{"formula": "Sr4Bi4Mn2Nb4O23", "sg": "#12", "xc": "r²SCAN+U shifted to the HSE06 gap", "calculated excess of the optical onset over the energy gap [eV]": 0.69, "direct absorption edge (α = 10 μm⁻¹) [eV]": 4.06, "direct optical absorption coefficient α at λ = 589 nm [per μm]": 0.00, "theoretical maximum power conversion efficiency of a 0.5 μm thick solar cell from direct absorption [%]": 4.3}
{"formula": "BaCu2Sn2", "sg": "#139", "xc": "r2SCAN", "resistivity–mean free path product along the worst axis [×10⁻¹⁶ Ω m²]": 15.6}
{"formula": "Mg3ZnGa", "sg": "P1", "xc": "r2SCAN", "volume [Å3/atom]": 19.3}
{"formula": "LaPdCuAl", "sg": "#160", "xc": "r2SCAN", "5d-projected electron count per La site in the occupied bands": 2.1, "lanthanum 5d band centre (filled states only, Fermi level at zero) [eV]": -2.26, "4f-projected electron count per La site in the occupied bands": 0.2, "lanthanum 4f band centre (filled states only, Fermi level at zero) [eV]": -1.94, "4d-projected electron count per Pd site in the occupied bands": 9.3, "palladium 4d band centre (filled states only, Fermi level at zero) [eV]": -3.61}